Simulation summary

We ran DFT-r2SCAN on YAlTeO6 (space group P-31c) and found that its formation enthalpy is -2.62 eV/atom.

We ran DFT-HSE06 on rhombohedral InAlAs2 (space group R3m) and found that its formation enthalpy is -0.46 eV/atom.